Simulation summary

compound, symmetry, method, "electrons per atom (filled shells, Ga 4s)", "band centre from the Fermi level (filled shells, Ga 4s) [eV]", "electrons per atom (filled shells, Ga 4p)", "band centre from the Fermi level (filled shells, Ga 4p) [eV]", "electrons per atom (filled shells, Sn 5s)", "band centre from the Fermi level (filled shells, Sn 5s) [eV]"
Ca2 Ga5 Sn1, Cmcm, r2SCAN, 1.1, -6.77, 2.3, -3.60, 1.3, -7.88